| compound | symmetry | system | functional | remark | result |
|---|---|---|---|---|---|
| AgCuMgSnTe4 | I-4 | -1% uniaxial strain along [001] | r2SCAN | without LO-TO splitting | maximum zone-center phonon frequency (no LO-TO splitting) 253 cm^-1 |
| Ba2GaVO6 | #225 | - | HSE06 | doubtful: it includes the strain energy of another functional's geometry | heat of formation -2.52 eV per atom |